Simulation summary

When cubic Fe3Ge in Pm-3m is calculated with r²SCAN, the formation energy per atom is -0.08 eV per atom.

Measurements on Ta2O5 (β) find a formation enthalpy of -489 kcal/mol, or -3.029 eV/atom (powder, 298.15 K, combustion bomb calorimetry). When B-tantalum pentoxide (no spin) is calculated with r²SCAN, the formation energy per atom is -3.09 eV per atom.